Computed values

[SevenNet-0 (machine-learned potential)] Ti6CO2 (Pnnm, #58), neutral interstitial carbon, vs. pure elements, 36 atoms/cell (remark: doubtful: a label or description may not fit the structure that was computed): energy of formation = -1.93 eV
[DFT (r2SCAN)] TlMnAlF6 (P312), neutral H interstitial, 27-atom cell: net μ_spin per cell = 14 μ_B, largest local spin magnetic moment μ_spin = 4.439 μ_B
[HISS] chalcopyrite CuGaTe2 (I-42d, #122), titanium substituting for copper, 1/8 substitution (remark: doubtful: the moment doesn't fit the electron count, so bands are partly filled on this k-mesh): computed largest Eg near the Fermi energy = 1.724 eV, computed electronic gap between occupied and empty levels = 0.000 eV, net μ_spin per cell = 2 μ_B, largest local spin magnetic moment μ_spin = 1.710 μ_B [expt.: undoped CuGaTe2 (chalcopyrite, I-42d): band gap 1.24 eV (direct)]
[DFT (r2SCAN)] ZnS (P3m1, #156), germanium substituting for zinc (site 1 of 8), 1/24 substitution: substitution energy E_sub = 2.75 eV
[DFT (LDA)] L12 ZrAl3 (Pm-3m, #221), (111) face, 7.1 Å slab (remark: doubtful: it includes the strain energy of another functional's geometry): surface energy γ = 1.37 J/m²
[SevenNet-0+D3(BJ) (machine-learned potential)] Sn3GeO8 (Pmmm, #47), fluorine substituting for oxygen (site 4 of 4), 1/16 substitution: substitution energy E_sub = 0.40 eV
[TM] AgCd2GaSe4 (Cm) (remark: doubtful: it includes the strain energy of another functional's geometry): ΔHf = -0.39 eV per atom
[hybrid DFT (HSE06)] antifluorite Be2C: harmonic mean of the directional hole effective masses = 0.286 mₑ, modulus of rigidity (Hill average) = 248.1 GPa, Young's modulus E in the Hill approximation = 536.1 GPa, single-crystal elastic constant C11 = 612.1 GPa, single-crystal elastic constant C12 = 13.35 GPa, single-crystal elastic constant C44 = 218.8 GPa [expt.: Young's modulus 313.81 GPa (293 K)]
[DFT (r2SCAN)] In2Ga2PAs3 (Cmm2, #35), lead substituting for indium, 1/8 substitution: unit-cell edge length a = 8.243 Å, b = 8.277 Å, unit-cell parameter c = 5.917 Å, ⟨d⟩ from the doped site to its 4 NNs = 2.739 Å, relative change in volume per atom = 1.590 %
[DFT-PBEsol] TaNbC2 (I41/amd), (001) surface, 4.4 Å film: surface energy γ = 1.91 J/m²
[hybrid DFT (HSE06)] Sr2Zn2P3 (P-1, #2), arsenic substituting for phosphorus (4-fold site), 1/12 substitution: computed largest Eg near the Fermi energy = 0.875 eV, computed electronic gap between occupied and empty levels = 0.875 eV
[DFT (r2SCAN)] InNiO3 (Pnma, #62), (001) face, 5.1 Å slab: computed bandgap = 0.27 eV
[PBEsol+DMFT] FeCo7 (Fm-3m, #225), molybdenum substituting for iron, 1/4 substitution: maximum dynamically screened moment of a d shell in the paramagnetic state = 2.150 μ_B, maximum instantaneous local moment of a d shell = 2.546 μ_B
[DFT (r2SCAN)] Pt4CuAl3 (Fmmm), (100) surface, 9.9 Å film: surface energy γ = 1.82 J/m²
[DFT (r2SCAN)] Ta2NbW3Mo6 (Immm), (001) surface, 13.4 Å film: mean NN distance = 2.703 Å, z_max − z_min of the slab's atomic positions = 11.19 Å, shortest interatomic distance = 2.637 Å
[DFT (r2SCAN)] BaZnTiSe4 (P4/nbm, #125), (100) face, 12.2 Å slab: CBM depth below vacuum = 4.11 eV
[DD-r²SCANH] KCl3 (P-1, #2), sulfur substituting for chlorine (4-fold site), 1/24 substitution: computed largest Eg near the Fermi energy = 3.969 eV, computed electronic gap between occupied and empty levels = 3.969 eV, net μ_spin per cell = 1 μ_B, largest local spin magnetic moment μ_spin = 0.489 μ_B
[DFT-PBEsol] La2RuFeSi4 (Amm2, #38), (010) face, 6.3 Å slab: total magnetic moment per atom = 0.12 μ_B/atom
[PET-MAD-S 1.6 (machine-learned potential)] CsKMg2Sb2 (P4mm, #99), neutral cesium vacancy defect, vs. pure elements, 24 atoms/cell: energy of formation = 1.75 eV
[DFT (r2SCAN)] InGa4P5 (R3m, #160), (11-20) face, 3.9 Å slab: CBM depth below vacuum = 3.67 eV
[DFT-PBEsol] AgZn2AlSe4 (I-42m, #121), (100) face, 8.6 Å slab: computed bandgap = 1.22 eV
[PBEsol+SOC] Co3Ni5Cu2 (P3m1, #156), iron substituting for cobalt (site 3 of 3), 16.7% Fe-doped: density of states within about 0.4 eV of the Fermi energy = 1.096 states/eV per atom, net μ_spin per cell = 17.24 μ_B, largest local spin magnetic moment μ_spin = 2.366 μ_B, largest single-atom μ_orb (magnitude) = 0.075 μ_B
[hybrid DFT (HSE06)] Mg3Sc2SiO8 (Cm, #8), copper substituting for magnesium (site 1 of 3), 1/6 substitution: unit-cell edge length a = 16.46 Å, b = 3.263 Å, unit-cell parameter c = 5.698 Å, ⟨d⟩ from the doped site to its 4 NNs = 1.998 Å, relative change in volume per atom = -0.073 %
[hybrid DFT (HSE06)] Ga3SiCN3 (Pm, #6), neutral interstitial silicon, periodic cell with 32 atoms: largest displacement of a host atom = 0.689 Å
[DFT-PBEsol] MnAu2Al (P6_3/mmc, #194), neutral gold-on-aluminum antisite, vs. pure elements, 32 atoms/cell (remark: doubtful): energy of formation = 1.27 eV
[DFT (r2SCAN)] HfTiMoPd (P4mm), (110) surface, 9.1 Å film: computed bandgap = 0.00 eV
[hybrid DFT (HSE06)] wolframite InTaO4, zinc substituting for indium, 25% Zn-doped: net μ_spin per cell = 1 μ_B, largest local spin magnetic moment μ_spin = 0.289 μ_B
[HISS+SOC] Sn8Ge2S9Se (P1, #1) (remark: doubtful: the k-points may have missed a band edge, or a crossing of bands): computed electronic gap between occupied and empty levels = 0.173 eV
[HLE16] AlNbO4 (F-43m, #216): computed largest Eg near the Fermi energy = 4.713 eV, computed electronic gap between occupied and empty levels = 4.713 eV
[rVV10] MnGeCl4 (C2/m): largest local spin magnetic moment μ_spin = 4.482 μ_B
[hybrid DFT (HSE06)] Ag3GaBi3S8 (R-3m, #166), neutral gallium-on-sulfur antisite (5-fold site), periodic cell with 30 atoms: density of states within about 0.4 eV of the Fermi energy = 0.141 states/eV per atom
[DFT (r2SCAN)] Fe4Co3NiB4 (Amm2, #38), neutral boron vacancy defect, vs. pure elements, 36 atoms/cell: energy of formation = 1.24 eV